DFT results

r²SCAN + SOC gives p-type transport in BrDyS (Pmmn, no. 59) a thermoelectric power (TEP) at 900 K with doping of 1e+18 per cubic centimetre of 676 μV/K, a thermoelectric power (TEP) at 900 K with doping of 1e+19 per cubic centimetre of 478 μV/K, a thermoelectric power (TEP) at 900 K with doping of 1e+20 per cubic centimetre of 287 μV/K and a thermoelectric power (TEP) at 900 K with doping of 1e+21 per cubic centimetre of 140 μV/K.

r2SCAN gives LiO₉P₃Pb (P1̄, no. 2) a root-mean-square displacement of phosphorus atoms along a at 298 K of 0.077 Å, an rms displacement u_rms of P along [010] at T = 298 K of 0.092 Å, a P c-axis RMS displacement at 298 K of 0.090 Å, a root-mean-square displacement of oxygen atoms along a at 298 K of 0.109 Å, an rms displacement u_rms of O along [010] at T = 298 K of 0.122 Å and an O c-axis RMS displacement at 298 K of 0.116 Å.

HSE06 predicts that n-type carriers in CsNdS₂ (R3̄m, no. 166) has a thermoelectric power (TEP) at 900 K with doping of 1e+18 per cubic centimetre of -662 μV/K, a thermoelectric power (TEP) at 900 K with doping of 1e+19 per cubic centimetre of -464 μV/K, a thermoelectric power (TEP) at 900 K with doping of 1e+20 per cubic centimetre of -269 μV/K and a thermoelectric power (TEP) at 900 K with doping of 1e+21 per cubic centimetre of -104 μV/K.

r2SCAN gives GeS₄Sc₂ (Pnma, no. 62) an ε(0) of 47.

r2SCAN predicts that GaLiMoRu (F4̄3m, no. 216) has an average phonon frequency of the Li atoms of 436 1/cm, an average phonon frequency of the Mo atoms of 193 1/cm, an average phonon frequency of the Ru atoms of 188 1/cm and an average phonon frequency of the Ga atoms of 178 1/cm.

HSE06 + SOC gives As₄HfNi₃PdTiZr (Pm, no. 6) an intrinsic electrical conductivity in the most conductive direction divided by the relaxation time at room temperature of 29 ×10¹⁸ per Ω m s, an intrinsic electrical conductivity in the most conductive direction divided by the relaxation time at 600 K of 32 ×10¹⁸ per Ω m s, an intrinsic electrical conductivity in the most conductive direction divided by the relaxation time at 900 K of 38 ×10¹⁸ per Ω m s, a second-largest eigenvalue of the σ/τ tensor at zero doping and 300 K of 15 ×10¹⁸ per Ω m s, a second-largest eigenvalue of the σ/τ tensor at zero doping and 600 K of 17 ×10¹⁸ per Ω m s and a second-largest eigenvalue of the σ/τ tensor at zero doping and 900 K of 19 ×10¹⁸ per Ω m s.

HSE06 + SOC predicts that orthorhombic NiSiTi has a number density of carriers of each sign without doping at room temperature of 1.5e+20 cm⁻³, a number density of carriers of each sign without doping at 600 K of 2.3e+20 cm⁻³ and a number density of carriers of each sign without doping at 900 K of 4e+20 cm⁻³.

r²SCAN+rVV10 gives BaCa3Te4 (P63/mmc) (at 600 K) a grain-interior phonon thermal conductivity parallel to a at 100 nm grain size of 1.4 W/m-K, a κ_L along b in a single 100 nm grain of 1.4 W/m-K and a lattice thermal conductivity along the c axis within a single 100 nm grain of 1.3 W/m-K.